- beta-gallium(II) telluride: PBE+D3(BJ) (remark: doubtful: the average over energy may be far from the value at the Fermi level itself, and can even change the other way) total density of states (TDOS) at EF 0.010 states/eV per atom
- palladium: PBE total density of states (TDOS) at EF 2.573 states/eV per atom, average electron speed at the Fermi level 2.518 10⁵ m/s, G_VRH 42.82 GPa, VRH-averaged elastic modulus E 118.4 GPa, C11 200.6 GPa, C12 152.8 GPa; vs lab value: shear modulus = 43 GPa (polycrystal), Young's modulus = 123 GPa (fcc), C11 = 227.1 GPa (single crystal, 300 K), C12 = 176 GPa (fcc, 298 K)
- tetragonal SnCuO₂ (#99): rVV10 (remark: doubtful) total density of states (TDOS) at EF 0.444 states/eV per atom, average electron speed at the Fermi level 3.306 10⁵ m/s
- Ni6BGa2 (P-62m), on the lattice of Ni6BSi2: r2SCAN total density of states (TDOS) at EF 0.630 states/eV per atom
- tantalum diselenide, 2D form: r2SCAN total density of states (TDOS) at EF 0.601 states/eV per atom
- MnFePt6 (P4/mmm), +1.5% biaxial strain in the (100) plane: WC total density of states (TDOS) at EF 0.780 states/eV per atom, largest local spin magnetic moment μ_spin 3.653 μB
- LuNbC2 (R-3m), on the lattice of ScNbC2: PBEsol total density of states (TDOS) at EF 0.153 states/eV per atom, average electron speed at the Fermi level 5.535 10⁵ m/s
- monoclinic NbTe2 (C2/m): r2SCAN+D3(BJ)+SOC total density of states (TDOS) at EF 0.376 states/eV per atom
- AuSbS2 (C2/m), at 2 GPa: SCAN total density of states (TDOS) at EF 0.214 states/eV per atom
- TaGeSi (I4mm): r2SCAN total density of states (TDOS) at EF 0.255 states/eV per atom, average electron speed at the Fermi level 8.523 10⁵ m/s
- corundum-type titanium sesquioxide (#167): PBE total density of states (TDOS) at EF 0.413 states/eV per atom
- trigonal NbMoSe₃S (#156), biaxial ε∥ = -1.5%, (0001) plane: PBEsol total density of states (TDOS) at EF 0.503 states/eV per atom
- cubic WNbMo₂ (#225): PBE (remark: doubtful) total density of states (TDOS) at EF 0.464 states/eV per atom, average electron speed at the Fermi level 7.234 10⁵ m/s
- tetragonal BaCu₂As₂ (#139): PBEsol+SOC total density of states (TDOS) at EF 0.494 states/eV per atom
- rhombohedral TaZrSi₂ (#166): revPBE total density of states (TDOS) at EF 0.605 states/eV per atom, average electron speed at the Fermi level 5.124 10⁵ m/s
- CoNi3Sn4 (R3): r2SCAN total density of states (TDOS) at EF 0.476 states/eV per atom